Simulation summary

VTaO4 (space group Cmc21); PBEsol (remark: doubtful: the gap is so narrow that the bands may be inverted); electron effective mass: 1.17 m_0